When ZnCdS$_2$ (space group P3m1) (cell parameters taken from CdZnSe$_2$) is calculated with Stillinger-Weber (force field), the lowest optical phonon frequency at Γ (imaginary shown as negative) is 97.25 cm-1.